First-principles data

hybrid DFT (HSE06) predicts that Si7C in P-43m has a calculated band gap of 0.20 eV.
DFT (r2SCAN) predicts that CuScAs2O7 in C2 has a static permittivity of 13.0.
r²SCAN, with independent particles gives AgSn4 in Ccce a film's extinction coefficient k at 193 nm of 1.88 and a film's refractive index n at 193 nm of 0.53.
DFT (r2SCAN) gives YNbNi2Sn2 in R3m a density of 7.63 g/cm³, an energy above competing phases of -64 meV/atom and a cohesive energy of 4.96 eV/atom.
DFT (r2SCAN) predicts that Mg2B in R-3m has a density of 2.09 g/cm³, an energy above competing phases of 19 meV/atom, a cohesive energy of 3.27 eV/atom and a states at Fermi level of 0.28 per eV per atom.
DFT (r2SCAN) predicts that Sc3In5 in Cmmm has a shear modulus of 38 GPa and a Young's modulus of 95 GPa.
DFT (r2SCAN) predicts that Ga3AlN4 in Pm has a bulk modulus of 201 GPa.
Boltzmann equation in r²SCAN predicts that HfAsTe in Immm (remark: without scattering by electrons; metallic, and in good metals electrons carry most of the heat; the lattice part leaves out scattering by electrons, so may be too high) has a ratio of the best direction's lattice thermal conductivity to the worst's at 300 K by the Boltzmann equation in r2SCAN of 1.43, a lattice thermal conductivity in its worst direction at 300 K by the Boltzmann equation in r2SCAN of 9.72 W/(m K) and a mean lattice thermal conductivity at 300 K by the Boltzmann equation in r2SCAN of 12.31 W/(m K).
r²SCAN+U predicts that NaMnVO4 in Pnma has a calculated band gap of 2.55 eV.
DFT (r2SCAN) gives the (111) surface of PdCd6 in Cmcm a work function of 4.11 eV.
DFT (r2SCAN) predicts that NiAs-type NiTe in P63/mmc (remark: the magnetic order is undecided) has a net moment of 0.00 μB/atom.
r²SCAN+rVV10 gives cubic BaCl2 in Fm-3m a density of 3.57 g/cm³, an energy above competing phases of 15 meV/atom and a cohesive energy of 4.63 eV/atom. When BaCl2 (Pnma) is measured, the density is 3.856 g/cm³ (297 K) and the cohesive energy is 1282 kJ/mol (298 K, enthalpy of atomisation at 298.15 K).